ZrSe2I2 (C2/m)
functional: r2SCAN+rVV10 shifted to the HSE06 gap
static index of refraction (electronic only): 2.54
clamped-ion dielectric permittivity ε(∞): 6.47
n at 589 nm: 3.06
birefringence in the long-wavelength limit: 0.168
birefringence at 589 nm: 0.758
E_onset (direct absorption, α = 1/μm): 2.03 eV

InCrF4 (C2/c)
functional: r2SCAN+U shifted to the HSE06 gap
static index of refraction (electronic only): 1.94
clamped-ion dielectric permittivity ε(∞): 3.76
n at 589 nm: 2.07
birefringence in the long-wavelength limit: 0.143
birefringence at 589 nm: 0.231
E_onset (direct absorption, α = 1/μm): 2.59 eV

RbP5 (Pmc21)
functional: r2SCAN+rVV10 shifted to the HSE06 gap
static index of refraction (electronic only): 2.68
clamped-ion dielectric permittivity ε(∞): 7.17
n at 589 nm: 3.12
birefringence in the long-wavelength limit: 0.315
birefringence at 589 nm: 0.807
E_onset (direct absorption, α = 1/μm): 2.08 eV

LiVCoAl (F-43m)
functional: r2SCAN shifted to the HSE06 gap
static index of refraction (electronic only): 5.36
clamped-ion dielectric permittivity ε(∞): 28.7
n at 589 nm: 4.69
E_onset (direct absorption, α = 1/μm): 1.31 eV
calculated offset of the absorption onset above the band gap: 0.35 eV
E_onset (direct absorption, α = 10/μm): 1.41 eV

Na2Cd2Se2S (C2/m)
functional: r2SCAN+rVV10 shifted to the HSE06 gap
static index of refraction (electronic only): 2.24
clamped-ion dielectric permittivity ε(∞): 5.04
n at 589 nm: 2.45
birefringence in the long-wavelength limit: 0.111
birefringence at 589 nm: 0.101
E_onset (direct absorption, α = 1/μm): 2.28 eV

InV2O6 (C2)
functional: r2SCAN+U shifted to the HSE06 gap
static index of refraction (electronic only): 2.52
clamped-ion dielectric permittivity ε(∞): 6.36
n at 589 nm: 3.01
birefringence in the long-wavelength limit: 0.349
birefringence at 589 nm: 0.636
E_onset (direct absorption, α = 1/μm): 1.99 eV

ordered CrBr0.5Cl1.5 (Pm)
functional: r2SCAN+U+rVV10 shifted to the HSE06 gap
static index of refraction (electronic only): 1.85
clamped-ion dielectric permittivity ε(∞): 3.43
n at 589 nm: 1.89
birefringence in the long-wavelength limit: 0.138
birefringence at 589 nm: 0.148
V-number: 30

LiSnO(AsO4) (C2/c)
functional: r2SCAN shifted to the HSE06 gap
static index of refraction (electronic only): 1.74
clamped-ion dielectric permittivity ε(∞): 3.03
n at 589 nm: 1.77
birefringence in the long-wavelength limit: 0.049
birefringence at 589 nm: 0.050
V-number: 44

Ti3Sn5S12 (Pm)
functional: r2SCAN+rVV10 shifted to the HSE06 gap
static index of refraction (electronic only): 3.33
clamped-ion dielectric permittivity ε(∞): 11.1
n at 589 nm: 4.07
birefringence in the long-wavelength limit: 0.132
birefringence at 589 nm: 0.197
E_onset (direct absorption, α = 1/μm): 1.13 eV

C6H12N4OS (P-1)
functional: r2SCAN+rVV10 shifted to the HSE06 gap
static index of refraction (electronic only): 1.85
clamped-ion dielectric permittivity ε(∞): 3.43
n at 589 nm: 1.95
birefringence in the long-wavelength limit: 0.628
birefringence at 589 nm: 0.797
E_onset (direct absorption, α = 1/μm): 3.72 eV

cubic K2TeCl6
functional: r2SCAN+rVV10 shifted to the HSE06 gap
static index of refraction (electronic only): 2.00
clamped-ion dielectric permittivity ε(∞): 4.01
n at 589 nm: 2.11
V-number: 11
E_onset (direct absorption, α = 1/μm): 3.42 eV
calculated offset of the absorption onset above the band gap: 0.31 eV

CaLa3VO8 (Cmcm)
functional: r2SCAN shifted to the HSE06 gap
static index of refraction (electronic only): 1.98
clamped-ion dielectric permittivity ε(∞): 3.92
n at 589 nm: 2.02
birefringence in the long-wavelength limit: 0.038
birefringence at 589 nm: 0.041
V-number: 32

Sr2CoNbO6 (Fm-3m)
functional: r2SCAN+U shifted to the HSE06 gap
static index of refraction (electronic only): 2.23
clamped-ion dielectric permittivity ε(∞): 4.96
n at 589 nm: 2.30
V-number: 22
E_onset (direct absorption, α = 1/μm): 3.94 eV
calculated offset of the absorption onset above the band gap: 0.14 eV

Ca2EuV2O8 (R-3m)
functional: r2SCAN shifted to the HSE06 gap
static index of refraction (electronic only): 2.31
clamped-ion dielectric permittivity ε(∞): 5.35
n at 589 nm: 1.02
birefringence in the long-wavelength limit: 0.229
birefringence at 589 nm: 0.948
E_onset (direct absorption, α = 1/μm): 1.36 eV

Cs2Na3InO4 (P21/c)
functional: r2SCAN shifted to the HSE06 gap
static index of refraction (electronic only): 1.78
clamped-ion dielectric permittivity ε(∞): 3.15
n at 589 nm: 1.82
birefringence in the long-wavelength limit: 0.017
birefringence at 589 nm: 0.019
V-number: 22

BiGaF6 (R-3)
functional: r2SCAN shifted to the HSE06 gap
static index of refraction (electronic only): 1.60
clamped-ion dielectric permittivity ε(∞): 2.56
n at 589 nm: 1.62
birefringence in the long-wavelength limit: 0.004
birefringence at 589 nm: 0.004
V-number: 46

KCaTiCl6 (C2/c)
functional: r2SCAN+U+rVV10 shifted to the HSE06 gap
static index of refraction (electronic only): 1.69
clamped-ion dielectric permittivity ε(∞): 2.86
n at 589 nm: 1.72
birefringence in the long-wavelength limit: 0.027
birefringence at 589 nm: 0.032
V-number: 29

K3Nd(C2O4)3·3H2O (P-1)
functional: r2SCAN+rVV10 shifted to the HSE06 gap
static index of refraction (electronic only): 1.58
clamped-ion dielectric permittivity ε(∞): 2.50
n at 589 nm: 1.60
birefringence in the long-wavelength limit: 0.135
birefringence at 589 nm: 0.144
V-number: 53

Mn3F8·12H2O (P-1)
functional: r2SCAN+U+rVV10 shifted to the HSE06 gap
static index of refraction (electronic only): 1.48
clamped-ion dielectric permittivity ε(∞): 2.18
n at 589 nm: 1.50
birefringence in the long-wavelength limit: 0.089
birefringence at 589 nm: 0.112
V-number: 16

C17H15FO3S (P-1)
functional: r2SCAN+rVV10 shifted to the HSE06 gap
static index of refraction (electronic only): 1.77
clamped-ion dielectric permittivity ε(∞): 3.14
n at 589 nm: 1.82
birefringence in the long-wavelength limit: 0.249
birefringence at 589 nm: 0.288
V-number: 20

Li2W(PO4)2 (P21/c)
functional: r2SCAN+U shifted to the HSE06 gap
static index of refraction (electronic only): 1.77
clamped-ion dielectric permittivity ε(∞): 3.13
n at 589 nm: 1.86
birefringence in the long-wavelength limit: 0.057
birefringence at 589 nm: 0.051
E_onset (direct absorption, α = 1/μm): 2.15 eV

C4H10Co2Cs2O12P4 (P21/c)
functional: r2SCAN+rVV10 shifted to the HSE06 gap
static index of refraction (electronic only): 1.58
clamped-ion dielectric permittivity ε(∞): 2.50
n at 589 nm: 1.59
birefringence in the long-wavelength limit: 0.022
birefringence at 589 nm: 0.023
V-number: 78

Cs2LiY(BH4)6 (Fm-3)
functional: r2SCAN shifted to the HSE06 gap
static index of refraction (electronic only): 1.67
clamped-ion dielectric permittivity ε(∞): 2.79
n at 589 nm: 1.69
V-number: 42
E_onset (direct absorption, α = 1/μm): 6.29 eV
calculated offset of the absorption onset above the band gap: 0.00 eV

ordered InTe0.5S2.5 (P1)
functional: r2SCAN+rVV10 shifted to the HSE06 gap
static index of refraction (electronic only): 2.55
clamped-ion dielectric permittivity ε(∞): 6.51
n at 589 nm: 2.80
birefringence in the long-wavelength limit: 0.425
birefringence at 589 nm: 0.615
E_onset (direct absorption, α = 1/μm): 2.80 eV